Formula, Symmetry, Method, Result
BiMgCaI, No. 156, r2SCAN+rVV10, crystal density 4.77 g/cm^3; E_compound − E_competing phases 84 meV per atom; cohesive energy per atom 3.05 eV per atom
trirutile Fe2TeO6, -, r2SCAN+rVV10, bulk elastic modulus 206 GPa
GeSi5, No. 5, QSGW with the vertex, QP energy gap at the vertex-corrected QSGW level 2.13 eV; vertex-corrected QSGW direct band gap 2.57 eV
Cd3Pt5, No. 65, r2SCAN meta-GGA, bulk elastic modulus 182 GPa
Pt2SbP7F24, No. 160, HSE06+D3, volume per atom 17 Å^3/atom
Pt3RhSb4, No. 164, r2SCAN meta-GGA, volume per atom 20 Å^3/atom
Ba8Sr7PdO32, No. 1, r2SCAN meta-GGA, volume per atom 16 Å^3/atom
ZrSnO4, P2/c, r2SCAN meta-GGA, theoretical band-gap energy 4.1 eV